Simulation summary

The Ge_Al–Hᵢ complex in wurtzite AlN (charge +1, spin 1/2, about Cs symmetry, nucleus: Al with 4 N at 1.88 to 1.90 Å, 3.96 Å from the atom with the most spin) was studied in PBEsol on HSE06 geometries (remark: this charge is never the stable one), where its e²qQ/h of ²⁷Al equals 1.89 MHz and its net spin within the atom's Voronoi cell equals 0.013 electrons.